rev-vdW-DF2 predicts that the reaction WO2Cl2* + B* → WO2Cl* + BCl* on W(110) (remark: this method puts whole depositions too far uphill; a pose with a barely broken bond is lower) has a ΔE_rxn (species adsorbed separately) of -0.11 eV. r2SCAN+rVV10//rev-vdW-DF2 predicts that the Langmuir–Hinshelwood reaction of Ta(NH2)I2* with H* yielding Ta(NH2)I* and HI* on N-terminated epsilon-TaN(10-11) (remark: this method puts whole depositions too far uphill) has a ΔE_rxn (species adsorbed separately) of 2.11 eV. r2SCAN+rVV10 predicts that the reaction HfI4 → HfI3* + I* at a full inhibitor layer of ethanol (bound by EtOH → C2H5O* + ½ H2; 5.7 per nm²) on Ru(0001) (clean surface) (slab cell with a surface area of 1.57 nm²) (remark: not checked against measurements; a product has no bond to the surface, and might desorb; includes a rearrangement of the surface; other bonds change too; the inhibitors move aside, over an unknown barrier) has a ΔE_rxn (separated reactants → adsorbed products) of -3.89 eV. rev-vdW-DF2 predicts that the elementary step SiICH3* → CH3* + SiI* over the Si termination of hexagonal MoSi2(10-11) (remark: not checked against measurements) has a ΔE_rxn (species adsorbed separately) of -0.14 eV. r2SCAN on r2SCAN+rVV10 geometries predicts that the reaction Si-CH3 + NH3 → Si-NH2 + CH4 of one molecule with one Si-CH3 bond in organosilicate glass (SiCOH) with two methyl groups to three Si (modelled as Si27C18O45H54) (mean over 3 typical bonds) (remark: the same calculation in r2SCAN+rVV10 missed its lab check on reaction energies; the glass is a bond-switching model) has an E(reacted glass) + E(gas-phase by-product) − E(pristine glass) − E(gas-phase reactant) of -0.77 eV. rev-vdW-DF2//r2SCAN+rVV10 predicts that the reaction N-H* + Hf(NMe2)4 → N-Hf(NMe2)3* + HNMe2 (Hf(NMe2)4 = tetrakis(dimethylamido)hafnium) on amorphous Si3N4 with 4.3 F and 4.3 NH per nm² (1.16 nm² cell) (remark: not checked against measurements; its edge-sharing tetrahedra may be unusually reactive; one patch of a glass that a learned potential made; the slab has a lower form) has a ΔE_rxn (separated reactants → adsorbed products) of -1.60 eV, a reaction energy to the fully separated products, referenced to the separated reactants of -0.78 eV and a gaseous product desorption energy of 0.82 eV. rev-vdW-DF2//r2SCAN+rVV10 gives the reaction O-H* + Hf(NMe2)4 → O-Hf(NMe2)3* + HNMe2 (Hf(NMe2)4 = tetrakis(dimethylamido)hafnium) at a full inhibitor layer of 2,2,6,6-tetramethyl-3,5-heptanedione (enol) (bound by Hthd + OH* → C11H19O2* + H2O; 1.4 per nm²), less one molecule per cell, on amorphous SiO2 film surface with an areal OH density of 4.1/nm² (slab cell with a surface area of 1.45 nm²) (remark: not checked against measurements; one patch of a glass that a learned potential made; other bonds change too; the slab has a lower form) a ΔE_rxn (separated reactants → adsorbed products) of -3.19 eV and a reaction energy to the fully separated products, referenced to the separated reactants of -1.45 eV. r2SCAN+rVV10//rev-vdW-DF2 gives the reaction Mo((CH3)3CN)2Cl2* + Al(CH3)3* → Mo((CH3)3CN)2Cl* + Al(CH3)3Cl* on Mo(110) (remark: this method puts whole depositions too far uphill; a pose with a barely broken bond is lower) a ΔE_rxn (species adsorbed separately) of 1.18 eV. RPBE//r2SCAN+rVV10 gives the etch step *ReO3 + *Cl → ReO3Cl(g) (the Re is an adatom, and takes Cl from the terrace) on Cl-covered Re(0001) (3.8 Cl atoms per nm² on the terrace) (A = 1.05 nm² per surface cell) (remark: not checked against measurements; other bonds change too) an energy of reaction with the products at infinite separation of 2.17 eV, a reaction energy excluding product desorption of 0.29 eV, an energy change on desorption of the gaseous product of 1.88 eV and an E_des (from the most stable adsorbed form found) of 1.51 eV. rev-vdW-DF2 gives CH3Cl(ads) → CH3(ads) + Cl(ads) on TiSi(210) (Si termination, b < c < a setting) (remark: not checked against measurements) a ΔE_rxn (species adsorbed separately) of -1.19 eV. r2SCAN+rVV10//rev-vdW-DF2 predicts that the transfer of hfac from adsorbed BOC(CF3)(CHC(CF3)(O)) to the Rh(111) surface to leave an adsorbed B atom (hfac: hexafluoroacetylacetonate) (remark: not checked against measurements; the slab's lower magnetic state isn't used) has a ΔE_rxn (species adsorbed separately) of 0.79 eV. HSE06-D3(BJ)//r2SCAN+rVV10 gives the reaction H* + H* → H2(g) (recombinative desorption) at two neighbouring top atoms (Ga-H and Ga-H) on H-terminated GaN(0001) (H on 3 of every 4 surface atoms, 1.05 nm² slab cell) (remark: not checked against measurements) an E_rxn to fully separated products of 2.57 eV, a surface reaction energy excluding product desorption of 2.33 eV and a ΔE_des of the gaseous product of 0.24 eV. RPBE//rev-vdW-DF2 gives the reaction Ti(CH3)(Cp)* → Ti(CH3)* + (Cp)* on Si-terminated C49-TiSi2(021) (axes a < c < b) (remark: this method puts whole depositions too far uphill) a ΔE_rxn (species adsorbed separately) of 1.07 eV. RPBE//rev-vdW-DF2 gives the reaction Ni(dmap)2* + H* → Ni(dmap)* + Hdmap* on Al/Ni-terminated NiAl(110) (Hdmap: 1-dimethylamino-2-propanol, dmap: 1-dimethylamino-2-propoxide) (remark: this method puts whole depositions too far uphill) a ΔE_rxn (species adsorbed separately) of -0.94 eV. RPBE//rev-vdW-DF2 predicts that the surface reaction AlH3F_ads → AlH2F_ads + H_ads on RhAl(110), Al/Rh termination (remark: this method puts whole depositions too far uphill) has a ΔE_rxn (species adsorbed separately) of -0.40 eV. optB88-vdW//rev-vdW-DF2 gives CNH2* dissociation to CNH* + H* at the (111) surface of copper (remark: not checked against measurements) a ΔE_rxn (species adsorbed separately) of 0.09 eV. HSE06-D3(BJ)//r2SCAN+rVV10 predicts that the reaction O-H* + SiMe3(NMe2) → O-SiMe3* + HNMe2 (first ligand exchange) on hydroxylated monoclinic HfO2(-111), with 2.3 terminal OH, 2.3 bridging OH and 2.3 H2O per nm² (lateral cell size 1.31 nm²) (remark: not checked against measurements; the by-product is still bonded) has an energy of reaction with all products still adsorbed, relative to the isolated reactants of -0.42 eV. RPBE//rev-vdW-DF2 predicts that dissociation of H from adsorbed SiH3OC(CH3)(CHC(CH3)(O)), leaving SiH2OC(CH3)(CHC(CH3)(O))* with H* also adsorbed, at Pt(111) (remark: not checked against measurements; a lower, chelated state may have been missed) has a ΔE_rxn (species adsorbed separately) of -1.69 eV. r2SCAN+rVV10 predicts that the reaction Si(nBu)(OH)3 → Si(nBu)(OH)2* + OH* (Si(nBu)(OH)3 = butyltrihydroxysilane) on clean (100)-oriented TiN surface (slab cell with a surface area of 1.16 nm²) (remark: not checked against measurements) has a ΔE_rxn (separated reactants → adsorbed products) of -1.64 eV. r2SCAN+rVV10//rev-vdW-DF2 gives the surface reaction SiH3F* → SiH3* + F* on the Si-terminated IrSi(011) surface (axes b < a < c) (remark: not checked against measurements) a ΔE_rxn (species adsorbed separately) of -1.97 eV. r2SCAN+rVV10 predicts that the reaction Ge-H* + SiH4 → Ge-SiH3* + H2 on Ge(100)-(2×1) with two H per dimer, one on each dimer atom (slab cell with a surface area of 1.28 nm²) (remark: not checked against measurements; other bonds change too) has a ΔE_rxn (separated reactants → adsorbed products) of -0.32 eV, a reaction energy to the fully separated products, referenced to the separated reactants of -0.30 eV and a gaseous product desorption energy of 0.02 eV. RPBE//rev-vdW-DF2 gives the reaction Al(C2H5)3* + TiCpCl3* → Al(C2H5)3Cl* + TiCpCl2* on Al-terminated γ-TiAl(110) (remark: this method puts whole depositions too far uphill; may include the slab's own magnetism) a ΔE_rxn (species adsorbed separately) of -0.70 eV. RPBE//rev-vdW-DF2 predicts that the reaction CH3* → CH2* + H* on Si-terminated MnP-type RhSi(011) (axes b < a < c) (remark: not checked against measurements) has a ΔE_rxn (species adsorbed separately) of 0.98 eV. optB88-vdW//rev-vdW-DF2 predicts that OSiO* → SiO* + O* on the Si-terminated NbSi2(10-12) surface (remark: not checked against measurements; the surface itself rearranges) has a ΔE_rxn (species adsorbed separately) of -0.11 eV. r2SCAN+rVV10 gives the reaction Si-H* + Ru(PhEt)(Et-chd) → Si-Ru(Et-chd)(PhEt·H)* (Ru(PhEt)(Et-chd) = (1-ethyl-1,4-cyclohexadiene)(ethylbenzene)ruthenium) on Si(100)-(2×1), with one H on each dimer atom (1.18 nm² cell) (remark: not checked against measurements; the path runs on past a lower product) a ΔE_rxn (separated reactants → adsorbed products) of 0.16 eV. rev-vdW-DF2 gives the surface reaction SiH2I_ads → SiHI_ads + H_ads on NiSi(111), Ni/Si termination (remark: not checked against measurements) a ΔE_rxn (species adsorbed separately) of -0.54 eV. rev-vdW-DF2//r2SCAN+rVV10 gives the reaction SiHCl(g) → SiHCl* (addition to dangling bonds; the Si atom bridges the two sites) at an atom of a step's edge and the lower terrace's nearest (bare C and bare Si) on otherwise H-covered 4H-SiC(0001) with bilayer steps (2.62 nm² cell) (remark: not checked against measurements) an energy of reaction, from isolated reactants to product of -4.62 eV. r2SCAN+rVV10//rev-vdW-DF2 gives the reaction IrCl(CO)3* + H* → Ir(CO)3* + HCl* on the Ir(111) surface (remark: this method puts whole depositions too far uphill) a ΔE_rxn (species adsorbed separately) of 1.22 eV. r2SCAN+rVV10//rev-vdW-DF2 predicts that SiH4* → SiH3* + H* on the Si-terminated Mo3Si(110) surface (remark: not checked against measurements) has a ΔE_rxn (species adsorbed separately) of 0.06 eV. r2SCAN on r2SCAN+rVV10 geometries gives the reaction Al-O + H2O → Al-OH + H-O of one molecule with one Al-O bond in amorphous HfAl2O5 (lowest found in a search over such bonds) (remark: the same calculation in r2SCAN+rVV10 missed its lab check on reaction energies; a learned potential made the glass; the search is unsure in glasses with a metal; the attacked bond doesn't fully break) a product-state energy with the free molecule plus empty glass as the zero of energy (negative = more stable) of -0.65 eV. rev-vdW-DF2//r2SCAN+rVV10 gives the reaction [C8H17S]* + MoCl5 → Cl* + [C8H17S]MoCl4 at a full inhibitor layer of 1-octanethiol (bound by OctSH + OH* → C8H17S* + H2O; 4.5 per nm²), less one molecule per cell, on amorphous Al2O3 film surface with an areal OH density of 7.2/nm² (slab cell with a surface area of 1.11 nm²) (remark: not checked against measurements; one patch of a glass that a learned potential made; the slab has a lower form) a reaction energy to the fully separated products, referenced to the separated reactants of -0.18 eV. optB88-vdW//rev-vdW-DF2 gives the reaction C2H2* → 2 CH* on Si-terminated PtSi(011) (axes b < a < c) (remark: not checked against measurements; the surface itself rearranges) a ΔE_rxn (species adsorbed separately) of 1.83 eV.